| crystal | symmetry | system | functional | theoretical bandgap energy [eV] |
|---|---|---|---|---|
| zirconium vanadium molybdenum nitride (ZrVMo$_{2}$N$_{4}$) | P2/m | P2/m-ordered, unlike-pair fraction 44% | PBEsol+DMFT | 0.00 |
| strontium vanadium nitride (Sr$_{3}$VN$_{3}$) | Cmcm | - | DD-PBE0 | 1.61 |